crystal	space group	system	functional	result
Co3Pd2	P4/mmm	on the lattice of Co3Ni2	r2SCAN	elastic constant C13 326.7 GPa; elastic constant C33 520.8 GPa; elastic constant C44 207.8 GPa; largest spin moment on one atom 1.986 μB; Poisson's ratio (Hill average) 0.340; longitudinal speed of sound in a polycrystal 7.130 km/s
CaCu2Ga	R-3m, #166	-	r2SCAN	elastic constant C13 17.73 GPa; elastic constant C33 90.03 GPa; elastic constant C44 15.49 GPa; Poisson's ratio (Hill average) 0.277; longitudinal speed of sound in a polycrystal 4.553 km/s; transverse speed of sound in a polycrystal 2.528 km/s
Fe9Al2Pt	P-3m1, #164	on the lattice of Fe9Al2In	PBEsol	elastic constant C13 81.18 GPa; elastic constant C33 303.1 GPa; elastic constant C44 47.51 GPa; largest spin moment on one atom 2.380 μB; Poisson's ratio (Hill average) 0.351; longitudinal speed of sound in a polycrystal 5.188 km/s
TaCr2AlC2	P63/mmc, #194	-	r2SCAN	elastic constant C13 93.49 GPa; elastic constant C33 322.5 GPa; elastic constant C44 110.1 GPa; largest spin moment on one atom 1.940 μB; Poisson's ratio (Hill average) 0.241; longitudinal speed of sound in a polycrystal 6.499 km/s
CoNi3Cu2	P-3m1, #164	-	r2SCAN	elastic constant C13 111.0 GPa; elastic constant C33 349.5 GPa; elastic constant C44 68.06 GPa; largest spin moment on one atom 2.059 μB; Poisson's ratio (Hill average) 0.314; longitudinal speed of sound in a polycrystal 5.781 km/s
Sr2CdH6	P-3m1, #164	-	PBEsol	elastic constant C13 28.59 GPa; elastic constant C33 96.28 GPa; elastic constant C44 41.03 GPa; Poisson's ratio (Hill average) 0.215; longitudinal speed of sound in a polycrystal 4.701 km/s; transverse speed of sound in a polycrystal 2.832 km/s
Cs2Na2Mg4Sb3As	I4mm	-	r2SCAN	elastic constant C13 10.32 GPa; elastic constant C33 21.73 GPa; elastic constant C44 3.03 GPa; Poisson's ratio (Hill average) 0.298; longitudinal speed of sound in a polycrystal 2.917 km/s; transverse speed of sound in a polycrystal 1.566 km/s
Fe2Co2Ga	R-3m, #166	-	r2SCAN	elastic constant C13 84.19 GPa; elastic constant C33 348.5 GPa; elastic constant C44 80.93 GPa; largest spin moment on one atom 2.886 μB; orbital moment of the most magnetic element 0.045 μB; Poisson's ratio (Hill average) 0.269
NbIr2	P6/mmm, #191	-	BLYP	elastic constant C13 142.2 GPa; elastic constant C44 35.73 GPa; Poisson's ratio (Hill average) 0.413; longitudinal speed of sound in a polycrystal 4.478 km/s; transverse speed of sound in a polycrystal 1.723 km/s; elastic Debye temperature 229.2 K
ScPtCu2	P4/mmm, #123	-	PBEsol	elastic constant C13 125.5 GPa; elastic constant C33 181.0 GPa; elastic constant C44 43.27 GPa; Poisson's ratio (Hill average) 0.377; longitudinal speed of sound in a polycrystal 4.411 km/s; transverse speed of sound in a polycrystal 1.962 km/s
Al6P3AsSb2	P3m1, #156	-	r2SCAN	elastic constant C13 36.70 GPa; elastic constant C33 151.8 GPa; elastic constant C44 36.81 GPa; Poisson's ratio (Hill average) 0.256; Vickers hardness (empirical estimate) 6.423 GPa; longitudinal speed of sound in a polycrystal 6.224 km/s
Gd2Li2In	P4/mbm	-	PBEsol	elastic constant C13 23.86 GPa; elastic constant C33 68.47 GPa; elastic constant C44 23.15 GPa; largest spin moment on one atom 7.289 μB; Poisson's ratio (Hill average) 0.316